Computed values

formula	symmetry	method	width of hyperbolic range [eV]	mean interband ε2 from 800 to 2500 nm
tetragonal ordered Mg$_{0.75}$Zn$_{0.25}$Pt$_{3}$	P4/mmm	r²SCAN	0.00	35